We ran LDA on Sn_In in trigonal AlInScN3 [P3m1] (substituted fraction x = 1/4) and found that its substitution energy is 1.0 eV. When Ag_Hg (site 1 of 2) in trigonal ZnHgS2 [P3m1] (substituted fraction x = 1/8) is calculated with MACE-MPA-0+D3(BJ) (machine-learned potential), the substitution energy is 0.5 eV. When Ta_Nb in hexagonal niobium monoarsenide [P-6m2] (substituted fraction x = 1/18) is calculated with PET-MAD-S 1.6 (machine-learned potential), the substitution energy is 0.3 eV. We ran PET-OMAD-S (machine-learned potential) on Sc substituting for Hf in Hf2SnGeO8 [Immm] (1 in 6) and found that its substitution energy is 1.9 eV. We ran GGA-PBE on Zn substituting for Ga in CdGa2 [P-3m1] (1 in 18) (remark: doubtful) and found that its substitution energy is 0.1 eV. When Sb substituting for Se in ZrSnS3Se [P3m1] (1 in 4) is calculated with r2SCAN+D3(BJ), the substitution energy is 1.9 eV. We ran GGA-PBEsol on Cu_Ni in rhombohedral nickelous oxide [R-3m] (substituted fraction x = 1/14) (remark: doubtful: it includes the strain energy of another functional's geometry) and found that its substitution energy is 0.5 eV. We ran GGA-PBEsol on Hg substituting for Al (next to 8 Rh) in IrRh4Al5 [P4/m] (1 in 15) and found that its substitution energy is 2.8 eV. When Bi_Mo in 2H-molybdenum(IV) selenide (substituted fraction x = 1/8) is calculated with LDA (remark: doubtful: it includes the strain energy of another functional's geometry), the substitution energy is 5.3 eV. When Mo_Hf in rhombohedral HfTiCN [R3m] (substituted fraction x = 1/7) is calculated with GGA-PBE, the substitution energy is 2.1 eV. When Ga_Si in monoclinic GeSi2O6 [C2] (substituted fraction x = 1/8) is calculated with GGA-PBE, the substitution energy is 5.6 eV. We ran GGA-PBEsol on Pt_Au in rhombohedral AuMg5 [R32] (substituted fraction x = 1/4) and found that its substitution energy is -0.5 eV. We ran GGA-PBE on Ni substituting for Cu (12-fold site) in Cu2Sb [P4/nmm] (under -1.5% of biaxial strain in the (001) plane, 1 in 16) and found that its substitution energy is -0.4 eV. When Pb_Ga in monoclinic GaInSc2N4 [P21/m] (substituted fraction x = 1/4) is calculated with SevenNet-0+D3(BJ) (machine-learned potential), the substitution energy is 3.0 eV. We ran PET-OMat-S (machine-learned potential) on Ti substituting for Hf in MoSi2-type Hf2Cu [I4/mmm] (1 in 18) and found that its substitution energy is 0.2 eV. We ran r2SCAN+rVV10 on O substituting for N (site 2 of 2) in BN [P-6m2] (1 in 18) (remark: doubtful: it includes the strain energy of another functional's geometry) and found that its substitution energy is 1.8 eV. We ran LDA on In_Si (next to 2 Mo, 6 Si and 4 Ti) in orthorhombic MoTiSi2 [Pmm2] (substituted fraction x = 1/16) and found that its substitution energy is 1.6 eV. We ran PET-OMAD-S (machine-learned potential) on Ga_Au in hexagonal AuMg3 [P63/mmc] (substituted fraction x = 1/8) and found that its substitution energy is 1.0 eV. When K_Ba (site 3 of 3) in hexagonal Nb2Ba4O9 [P63/m] (substituted fraction x = 1/8) is calculated with LDA (remark: doubtful: it includes the strain energy of another functional's geometry), the substitution energy is 4.6 eV. We ran GGA-PBEsol on Al substituting for Ge (site 2 of 3) in Ge3Si3N8 [Pm] (1 in 6) and found that its substitution energy is -1.0 eV. We ran SevenNet-l3i5 (machine-learned potential) on Sn_Al in tetragonal Al4CuRh [I422] (substituted fraction x = 1/16) and found that its substitution energy is 0.6 eV. When Br_S in hexagonal MoWS2Te2 [P-6m2] (-1.6% biaxial strain in the (0001) plane (indexed on the ordered cell), 1 in 8) is calculated with rVV10, the substitution energy is 1.2 eV. When Ru_Nb in orthorhombic NbMnO4 [Cmmm] (substituted fraction x = 1/6) is calculated with WC (remark: doubtful: it includes the strain energy of another functional's geometry), the substitution energy is 4.8 eV. We ran GGA-PBE on Ga_Al in trigonal Al2CaGe2 [P-3m1] (substituted fraction x = 1/12) and found that its substitution energy is 0.2 eV. When Sb_Te (site 2 of 2) in trigonal SnSTe [P3m1] (substituted fraction x = 1/8) is calculated with LDA, the substitution energy is 0.2 eV. When F substituting for O (site 3 of 6) in CuZnO2 [P3m1] (1 in 18) is calculated with SevenNet-0 (machine-learned potential), the substitution energy is -1.1 eV. We ran rev-vdW-DF2 on Al_Ge in rhombohedral GST-124 [R-3m] (substituted fraction x = 1/4) (remark: doubtful: it includes the strain energy of another functional's geometry) and found that its substitution energy is -0.8 eV. We ran LDA on As_Te (site 3 of 3) in trigonal Mo2STe3 [P3m1] (substituted fraction x = 1/12) (remark: doubtful: it includes the strain energy of another functional's geometry) and found that its substitution energy is 0.3 eV. When Ga_W in trigonal TaWSe3Te [P3m1] (substituted fraction x = 1/4) is calculated with MACE-MPA-0 (machine-learned potential) (remark: doubtful: it includes the strain energy of another functional's geometry), the substitution energy is 1.6 eV. When Sn_Ga in tetragonal gallium monophosphide [I-4m2] (biaxial ε_∥ = +2.4% on (001), doping level 1/16) is calculated with PET-OMat-S (machine-learned potential), the substitution energy is 1.1 eV. When Sr_Ba in cubic barium metastannate [Pm-3m] (substituted fraction x = 1/7) is calculated with SevenNet-0 (machine-learned potential), the substitution energy is 0.1 eV. We ran revPBE on Cl_S (site 1 of 3) in rhombohedral zinc monosulfide [R3m] (substituted fraction x = 1/12) (remark: doubtful: it includes the strain energy of another functional's geometry) and found that its substitution energy is 1.7 eV.